HISS gives the (100) surface of YbAg₂Si₂ (I4/mmm, #139) (6.2 Å thick layer) a D(E) averaged from about 0.2 eV below to about 0.2 eV above EF of 0.278 states/eV per atom.

vdW-DF-C09 gives a sheet of Sn₂PtS₅Se (Cm, #8) (2 monolayers) (remark: doubtful) an EA of 4.86 eV.

r2SCAN predicts that CsHg₂TlSe₄ (I222, #23) has an E_form of -0.55 eV atom⁻¹.

HSE06 predicts that Pb incorporated on the Sb sublattice in Sc₄CSb₂ (I4/mmm, #139) (1 out of 10) has a D(E) averaged from about 0.4 eV below to about 0.4 eV above EF of 0.608 states/eV per atom.

r2SCAN predicts that the (010) surface of Al₃PAs₂ (Imm2, #44) (17.9 Å thick layer) has an average nearest-neighbor distance ⟨dNN⟩ of 2.393 Å, a height difference between the highest and lowest nuclei in the film of 16.29 Å and a smallest interatomic separation of 2.337 Å.

r2SCAN gives Cd incorporated on the Al sublattice (12-fold site) in Fe₅Al₈ (I4̄3m, #217) (1 out of 16) a D(E) averaged from about 0.4 eV below to about 0.4 eV above EF of 0.419 states/eV per atom, a spin polarization near the Fermi level of -50.25 %, a total magnetization of the cell of 17.29 μ_B and a largest single-site spin moment (m_max) of 2.304 μ_B.

LDA+SOC predicts that Hf incorporated on the Ta sublattice in MgTaRu₂ (Fm3̄m, #225) (doped with 25% hafnium) (remark: doubtful: differences from other cells or methods may come from unequal k-meshes, smearings or other settings) has a D(E) averaged from about 0.4 eV below to about 0.4 eV above EF of 0.766 states/eV per atom.

MACE-MPA-0 (machine-learned potential) gives Y3NpH8 (Pm-3m) (remark: not the ground state) an isotropic aggregate VS of 2.968 km s⁻¹ and a Debye temperature ΘD from the average sound velocity of 428.4 K.

HSE06+D3(BJ) gives a neutral S vacancy (site 3 of 8) in SnZrNb2S8 (P3m1) (48-atom cell, from the pure elements) (remark: doubtful: it includes the strain energy of another functional's geometry) a ΔEf of 4.34 eV.

r2SCAN predicts that La₃Ga₂Ge₄ (C2/m, #12) has a smallest interatomic separation of 2.533 Å.

HSE06 gives the (100) surface of Sr₄BiBr₅ (C2/m, #12) (9.2 Å thick layer) a valence band maximum below the vacuum level of 3.77 eV.

r2SCAN gives Sc₅Co (C2/m, #12) an E_form of -0.07 eV atom⁻¹.

PBEsol predicts that the (010) surface of In₃As₂Sb (Cmc2₁, #36) (11.4 Å thick layer) has a valence band maximum below the vacuum level of 4.78 eV.

rVV10 gives a sheet of TaMoS3Se (Pmc21) (2 layers) a D(E) averaged from about 0.2 eV below to about 0.2 eV above EF of 0.473 states/eV per atom.

PET-OMat-S (machine-learned potential) predicts that FeIn2Se4 (I-42m) has a V/N of 28.5 A^3/atom.

MACE-MPA-0+D3(BJ) (machine-learned potential) predicts that InGeTe₃ (R3̄, #148) has a V/N of 30.4 A^3/atom.